RbNa₂SbO₄ (#121) was studied in MS-PBEl (remark: doubtful: it includes the strain energy of another functional's geometry), where its ΔHf equals -1.57 eV atom⁻¹.

TiMoS₃Te (#156) was studied in rev-vdW-DF2, where its density of electronic states g(E) within roughly 0.4 eV on either side of the Fermi level equals 0.441 states/eV per atom.

A two-dimensional (2D) nanosheet of TiSTe (#166) (1-layer) was studied in MS-PBEl, where its density of electronic states g(E) within roughly 0.2 eV on either side of the Fermi level equals 0.437 states/eV per atom.

The (010) surface of Y2IrNi (Amm2) (3.9 Å film) was studied in GGA-PBEsol, where its E_vac − EF equals 2.93 eV.

Measurements on undoped In2S3 (β, I41/amd) find a band gap of 2.1 eV (indirect). Within r²SCAN, Ga substituting for In in In2S3 (R-3c) (1 in 12) is found to have a calculated maximum bandgap in the neighbourhood of the Fermi energy of 0.956 eV and a calculated highest occupied to lowest unoccupied eigenvalue gap of 0.956 eV.

The (11-20) surface of RbCaCO3F (P-6m2) (12.8 Å film) was studied in HSE, where its calculated min. direct gap equals 5.390 eV.

tantalum hafnium vanadium carbide (Ta₄HfV₃C₆) (#1) was studied in GGA-PBEsol, where its cell volume per atom equals 11.6 Å3/atom.

Pb substituting for Al (site 3 of 3) in RuAl6 (Cmcm) (1 in 24) was studied in HSE, where its density of electronic states g(E) within roughly 0.4 eV on either side of the Fermi level equals 0.236 states/eV per atom.